DFT results

Formula	Space group	Functional	Mean atoms-in-molecules (AIM) charge on Sr [e]	Mean atoms-in-molecules (AIM) charge on Fe [e]	Mean atoms-in-molecules (AIM) charge on Sb [e]	Mean atoms-in-molecules (AIM) charge on O [e]
Sr2FeSbO6	I4/m, no. 87	r²SCAN+U	1.63	1.97	3.05	-1.38